Calculated properties

crystal & symmetry & system & theory & remark & result \\
\hline
In2PSb & R3m & - & DFT (PBE) & - & a-axis length 4.449 Å; cell parameter along the c axis 21.91 Å; mass density 5.070 g cm⁻³; average nearest-neighbor distance ⟨dNN⟩ 2.659 Å; min. Sb–1NN distance 2.795 Å; maximum first-shell bond length around antimony 2.866 Å \\
Cs4AgF5 (cesium silver fluoride) & C2/m & - & DFT (PBE) & - & mass density 4.113 g cm⁻³; average nearest-neighbor distance ⟨dNN⟩ 2.581 Å; a-axis length 15.13 Å; b 4.433 Å; cell parameter along the c axis 10.55 Å; lattice parameter β (conventional cell) 123.0 deg \\
B2 AlRu & Pm-3m & - & DFT (PBE) & - & mean density of states in a window of roughly ±0.2 eV centred on EF 0.806 states/eV per atom; Fermi-surface average of vF 5.481 10⁵ m/s \\
K2CoMnF8 (potassium cobalt manganese fluoride) & P2_1/c & - & DFT (r2SCAN) & - & maximum local spin moment 3.670 Bohr magnetons \\
Ta2RuIrO8 (tantalum ruthenium iridium oxide) & Cmmm & - & DFT (PBE) & - & mean density of states in a window of roughly ±0.4 eV centred on EF 0.422 states/eV per atom; spin polarization around the Fermi energy -29.70 %; maximum local spin moment 0.598 Bohr magnetons \\
Hg4ZnSe5 & R3m & - & PET-MAD-S 1.6 (machine-learned potential) & - & elastic stiffness coefficient c44 13.88 GPa; Hill-averaged Poisson ratio 0.358; vL (polycrystal) 3.037 km s⁻¹; polycrystalline shear wave velocity 1.428 km s⁻¹; Debye temperature from elastic wave velocities 157.0 K \\
TaNb2HfC3 (tantalum niobium hafnium carbide) & R3m & on the lattice of TaNb2VC3 & DFT (PBE) & - & average nearest-neighbor distance ⟨dNN⟩ 2.174 Å; average distance from the Hf site to its 3 nearest neighbors 2.213 Å \\
Ge3Si & R3m & -2% biaxial strain in the (10-10) plane & DFT (PBE) & without LO-TO splitting & highest-frequency Γ mode without LO–TO splitting 400 cm-1 \\
Co6ZrGe3Si3 & P-6m2 & -1% biaxial strain in the (0001) plane & DFT (PBEsol) & - & V/N 12.1 Å^3/atom \\
Ti5Ge3 (titanium germanide) & P6_3/mcm & -3% biaxial strain in the (11-20) plane & DFT (PBEsol) & doubtful: the average over energy may be far from the value at the Fermi level itself, and can even change the other way & mean density of states in a window of roughly ±0.4 eV centred on EF 0.672 states/eV per atom \\
MgW intermetallic & Cmmm & -3% biaxial strain in the (010) plane, other dimensions held & PET-OMat-S (machine-learned potential) & - & softest optical mode frequency at q = 0 (negative if unstable) 110.9 cm-1 \\
Li6PBi & P-6m2 & +1.5% biaxial strain in the (0001) plane, other dimensions held & PBE0 & - & calculated lowest direct bandgap 2.245 eV \\